{"compound": "InAl₄BN₆", "space_group": "Cm", "method": "MACE-MPA-0 (machine-learned potential)", "remark": "doubtful: the cell and its end members may not have kept one structure", "energy of mixing from InAl5N6 and InB5N6 in the Cm structure [meV/atom]": 120.5}
{"compound": "InAlB4N6", "space_group": "Cm", "method": "MACE-MPA-0 (machine-learned potential)", "remark": "doubtful: the cell and its end members may not have kept one structure", "energy of mixing from InAl5N6 and InB5N6 in the Cm structure [meV/atom]": 225.1}